DFT results

Q: What does r2SCAN give for hexagonal gadolinium chloride (P6₃/m, No. 176)?
A: The formation energy from the elements is -2.60 eV/atom.
Experiment gives GdCl3 (P63/m) a formation enthalpy of -1004 kJ/mol (298 K).

Task: estimate the PBE result for tetragonal Cs-Rh-Sn compound CsRhSn₄ (I4/mcm, No. 140).
Answer: formation energy from the elements -0.31 eV/atom